Simulation summary

According to PBEsol+DMFT, a film with its surfaces parallel to the (001) planes of Ni5GeAs2 (~11 Å thick, indexed on the ordered crystal's axes) has a largest screened d-shell local moment in the paramagnetic phase of 0.070 μ_B, a largest equal-time local magnetic moment of any d shell of 1.001 μ_B and a quasi-particle mass in units of the bare band mass of 1.352.

At the PBEsol+DMFT level, the point defect Pd_Si in β-NaFeO2-type MgSiN2 (1 out of 8) shows a largest screened d-shell local moment in the paramagnetic phase of 0.602 μ_B and a largest equal-time local magnetic moment of any d shell of 1.185 μ_B.

According to PBEsol+DMFT, tetragonal Mo2MgSi2(1 0 0) (#127) (6.6 Å slab) has a largest screened d-shell local moment in the paramagnetic phase of 0.359 μ_B, a largest equal-time local magnetic moment of any d shell of 1.827 μ_B and a quasi-particle mass in units of the bare band mass of 1.191.

At the PBEsol+DMFT level, a neutral Zn vacancy (next to 1 Ca, 6 Co and 7 Zn) in CaCo5Zn7 (C2) (26-atom cell) shows a largest screened d-shell local moment in the paramagnetic phase of 0.902 μ_B and a largest equal-time local magnetic moment of any d shell of 1.570 μ_B.

According to PBEsol+DMFT, the point defect Li_Mn in CsCl-type MnNi (1 out of 16) has a largest screened d-shell local moment in the paramagnetic phase of 3.644 μ_B and a largest equal-time local magnetic moment of any d shell of 3.776 μ_B.

According to PBEsol+DMFT, rhombohedral Co3Y2Ge (#166) has a largest screened d-shell local moment in the paramagnetic phase of 0.249 μ_B and a largest equal-time local magnetic moment of any d shell of 1.447 μ_B.

At the PBEsol+DMFT level, cubic FeCo(1 1 0) (#221) (5.9 Å slab) shows a largest screened d-shell local moment in the paramagnetic phase of 2.594 μ_B and a largest equal-time local magnetic moment of any d shell of 2.793 μ_B.

According to PBEsol+DMFT, cubic AlCo2Mn (#225) has a largest screened d-shell local moment in the paramagnetic phase of 3.190 μ_B and a largest equal-time local magnetic moment of any d shell of 3.423 μ_B.